ωB97M-V//r2SCAN+rVV10 predicts that the reaction O-H* + InMe3 → O-InMe2* + CH4 (first ligand exchange) on α-quartz SiO<sub>2</sub>(10-10) with 7.6 vicinal silanol groups per nm² (1.31 nm² cell) (remark: r2SCAN+rVV10 missed its lab check on barriers) has an energy barrier measured from the adsorbed state of 0.58 eV, an E<sub>TS</sub> relative to separated reactants of -0.20 eV, a reverse activation barrier measured from the adsorbed final state of 2.06 eV and an overall kinetic barrier for reaction and desorption (largest cumulative climb between any state and a later one) of 0.58 eV.
rev-vdW-DF2//r2SCAN+rVV10 gives the etch step FNO(g) → F (held as an anion, near the surface but with no covalent bond to it) + NO (near the surface, with no covalent bond to it), with none of the surface's bonds parted, where the NO is held as a cation (the first reaction of FNO near the Si-Si back bond of (*Si)2(*SiCl)SiCl) on chlorine-passivated Si(100)-2×1 surface with one chlorine atom on each dimer atom (1.18 nm² cell) (remark: r2SCAN+rVV10 missed its lab check on barriers; a lower path may exist; another bond may react more easily; the saddle may be that of another motion) an activation energy E<sub>a</sub> with respect to the adsorbed reactant state of 0.04 eV, a TS energy relative to isolated reactants of -0.13 eV, an E<sub>a</sub>,rev of 0.10 eV and an overall reaction barrier, taken as the greatest climb from any state to one after it of 0.04 eV.